{"compound": "Mo₂SeTe₃", "space_group": "Pm, #6", "system": "2D sheet, number of layers: 3", "method": "r²SCAN+D3(BJ)", "cleavage energy [J/m²]": 0.42}
{"compound": "Ta₂VNi₆Zn₃", "space_group": "Cmmm, #65", "method": "r2SCAN meta-GGA", "bulk modulus B [GPa]": 192}
{"compound": "double perovskite MgLa₂GeO₆", "system": "cadmium incorporated on the magnesium sublattice, site fraction 1/4", "method": "DFT (PBEsol)", "remark": "doubtful: two programs disagree under PBEsol", "ΔE_sub [eV]": 4.48}
{"compound": "Co₃Ni₅", "space_group": "Cmmm, #65", "method": "r2SCAN meta-GGA", "bulk modulus B [GPa]": 219}
{"compound": "Mg₄PdAg₂", "space_group": "R3̄m, #166", "system": "mercury incorporated on the silver sublattice, site fraction 1/8", "method": "rev-vdW-DF2", "remark": "doubtful: it includes the strain energy of another functional's geometry", "ΔE_sub [eV]": -0.17}
{"compound": "Ti₃Co₅Al₂", "space_group": "P4/mmm, #123", "method": "r²SCAN+rVV10", "density of states N(E) averaged over approximately E_F ± 0.2 eV [states/eV per atom]": 0.352, "spin polarization ratio near the Fermi energy [%]": 78.90, "highest spin moment of any atom [μB]": 1.340}
{"compound": "fcc palladium", "system": "rhenium at a substitutional site, site fraction 1/27", "method": "HSE06 hybrid DFT", "ΔE_sub [eV]": -0.62}
{"compound": "NiAuSnSb", "space_group": "P3m1, #156", "method": "MS-B86bl", "density of states N(E) averaged over approximately E_F ± 0.4 eV [states/eV per atom]": 0.437}
{"compound": "Sr₂NiCuAs₂", "space_group": "P6̄m2, #187", "system": "neutral copper-on-arsenic antisite defect (next to 3 Cu), 24-site supercell", "method": "rev-vdW-DF2", "remark": "doubtful", "density of states N(E) averaged over approximately E_F ± 0.4 eV [states/eV per atom]": 0.403}
{"compound": "CrO2F2", "space_group": "P21/c", "system": "V substituting for Cr, 1 in 8", "method": "rVV10", "remark": "doubtful: this method may have relaxed the cell to another structure than the given one", "ΔE_sub [eV]": -0.32}
{"compound": "Ga₄Al₄P₇As", "space_group": "P1, #1", "system": "neutral gallium-site vacancy (site 3 of 4), 32 atoms per supercell, pure elements as reference", "method": "HSE06 hybrid DFT", "remark": "doubtful: it includes the strain energy of another functional's geometry", "ΔE_f [eV]": 5.42}
{"compound": "Co₄B₆O₁₃", "space_group": "I4̄3m, #217", "system": "copper incorporated on the cobalt sublattice, site fraction 1/8", "method": "r2SCAN meta-GGA", "remark": "not the ground state", "total magnetic moment per cell [μB]": 22, "highest spin moment of any atom [μB]": 2.618}